Simulation summary

At the LAK on r2SCAN geometries level, cubic ZnS:Cl (F-43m) with Cl_S on 3.12% of S sites, 8.0×10²⁰ cm⁻³ (periodic neutral impurities, r2SCAN lattice of the undoped host, spin-orbit coupling neglected) (remark: not checked against measurements) shows a Fermi level position above the conduction band edge of the undoped host in the rigid-band approximation (RBA) at the same electron count of 0.923 eV and a Fermi-level density of states N(EF) for the same number of electrons in rigid host bands of 3.3e+21 per eV per cm³.

At the TASK on r2SCAN geometries level, ZnO:P (P6₃mc) with [P] = 5.9×10²⁰ cm⁻³ (1.39% of Zn sites) (neutral dopant in a 3m configuration, repeated periodically, cell clamped at the dopant-free r2SCAN lattice, SO coupling ignored) (remark: not checked against measurements) shows a Fermi level referenced to the CBM in the charged, jellium-compensated undoped cell with as many conduction electrons of 1.419 eV.

According to HSE06 on r2SCAN geometries, MgZnO2 (Pmc21) with Al on 6.25% of the Mg sites (1.3×10²¹ cm⁻³) (ordered alloy, periodic array of neutral dopants, at the undoped r2SCAN lattice, no spin-orbit coupling) (remark: not checked against measurements) has a Fermi level referenced to the CBM in the charged, jellium-compensated undoped cell with as many conduction electrons of 1.144 eV.

At the LAK on r2SCAN geometries level, BP (F-43m) with Ge replacing 1.56% of the B atoms (6.7×10²⁰ cm⁻³) (periodic neutral impurities, r2SCAN lattice of the undoped host, spin-orbit coupling neglected) (remark: not checked against measurements) shows a Fermi level position with respect to the conduction band edge (EF − Ec) of 0.168 eV.

According to r2SCAN, In2O3 (cubic, Ia-3) with a substitutional Se content of 9.5×10²⁰/cm³ (3.12% of In lattice sites) (periodically repeated neutral dopants, site with 6 O neighbors and point symmetry 1, r2SCAN lattice constants of the pristine host, no SOC) (remark: not checked against measurements; another form is close in energy, and other methods may prefer it) has a Fermi level position with respect to the conduction band edge (EF − Ec) of 1.025 eV.

At the r2SCAN level, α-Ga2O3 (R-3c) containing 2.6×10²¹ cm⁻³ substitutional Cl on O sites (4.17% site fraction) (periodic neutral impurities, r2SCAN lattice of the undoped host, spin-orbit coupling neglected) (remark: not checked against measurements) shows a Fermi level position with respect to the conduction band edge (EF − Ec) of 1.761 eV.

At the r2SCAN on r2SCAN+rVV10 geometries level, γ-InSe (R3m) with Br on 2% of the Se sites (3.4×10²⁰ cm⁻³) (bulk layered crystal, periodic array of neutral dopants, site beside 3 In (in its layer's upper half, along z), at the undoped r2SCAN+rVV10 lattice, site symmetry 3m, no spin-orbit coupling) (remark: not checked against measurements; another form is close in energy, and other methods may prefer it) shows a Fermi level position above the conduction band edge of the undoped host in the rigid-band approximation (RBA) at the same electron count of 0.726 eV and a Fermi-level density of states N(EF) for the same number of electrons in rigid host bands of 3.5e+21 per eV per cm³.

According to r2SCAN, α-Ga2O3 (R-3c) containing 1.3×10²¹ cm⁻³ substitutional Ge on Ga sites (3.12% site fraction) (periodic neutral impurities, r2SCAN lattice of the undoped host, spin-orbit coupling neglected) (remark: not checked against measurements) has a Fermi level position with respect to the conduction band edge (EF − Ec) of 1.271 eV.

At the HSE06 on r2SCAN geometries level, GaN (P63mc) with Hf on 2.78% of the Ga sites (1.2×10²¹ cm⁻³) (periodic array of neutral dopants, at the undoped r2SCAN lattice, no spin-orbit coupling) (remark: not checked against measurements) shows a Fermi level position above the conduction band edge of the undoped host in the rigid-band approximation (RBA) at the same electron count of 1.329 eV and a Fermi-level density of states N(EF) for the same number of electrons in rigid host bands of 2e+21 per eV per cm³.

According to TASK on r2SCAN geometries, cubic BN (F-43m) with O on 1.56% of the N sites (1.3×10²¹ cm⁻³) (periodic array of neutral dopants, at the undoped r2SCAN lattice, no spin-orbit coupling) (remark: not checked against measurements) has a Fermi level position above the conduction band edge of the undoped host in the rigid-band approximation (RBA) at the same electron count of 0.508 eV and a Fermi-level density of states N(EF) for the same number of electrons in rigid host bands of 4.1e+21 per eV per cm³.

At the LAK on r2SCAN geometries level, B-substituted InGaZnO4 (R3m, 11.1% of the Zn sublattice, 1.4×10²¹ cm⁻³) (crystal with separate Ga and Zn layers, neutral dopants in a periodic supercell, undoped r2SCAN lattice parameters, Cs site symmetry, without SOC) (remark: not checked against measurements; another form is close in energy, and other methods may prefer it) shows a Fermi level position with respect to the conduction band edge (EF − Ec) of 1.293 eV.

According to r2SCAN, MgZnO2 (Pmc21) with 6.25% of the Mg sites occupied by Sb (1.3×10²¹ cm⁻³) (ordered alloy host, neutral dopants in a periodic supercell, lattice fixed at undoped r2SCAN values, Cs site, without spin-orbit coupling) (remark: not checked against measurements; another form is close in energy, and other methods may prefer it) has a Fermi level referenced to the CBM in the charged, jellium-compensated undoped cell with as many conduction electrons of 1.101 eV.